According to PET-OMat-S (machine-learned potential), the (010) facet of orthorhombic HfIn in Pnma (8.2 Å film) has a specific surface energy of 1.22 J/m². According to PBE+D3, the (11-20) surface of HgCdSeTe in R3m (9.1 Å film) (remark: doubtful: it includes the strain energy of another functional's geometry) has a specific surface energy of 0.35 J/m². According to DFT-PBEsol, the (11-20) facet of hexagonal Cr3Te2Se in P-6m2 (3.8 Å film) has a specific surface energy of 0.32 J/m². According to MACE-MPA-0 (machine-learned potential), the (110) facet of orthorhombic Ti2N2O in Cmc21 (5.2 Å film) has a specific surface energy of 1.06 J/m². According to DFT-PBE, the (111) facet of cubic Pd in Fm-3m (13.4 Å film) (remark: doubtful: it includes the strain energy of another functional's geometry) has a specific surface energy of 1.31 J/m². Experimentally, Pd (fcc, Fm-3m) has a mean surface energy of 2.1 J/m². At the PET-OMat-S (machine-learned potential) level, the (100) facet of tetragonal In3PAs2 in I-4m2 (8.5 Å film) shows a specific surface energy of 0.48 J/m². At the DFT-PBEsol level, the (001) facet of γ-TiCu (11.7 Å film) shows a specific surface energy of 2.72 J/m². At the RPBE level, the (10-10) facet of omega-phase Ti (16.7 Å film) shows a specific surface energy of 1.92 J/m². Experiment gives Ti (phase not stated) a mean surface energy of 1.69 J/m² (solid-vapor, at the melting point).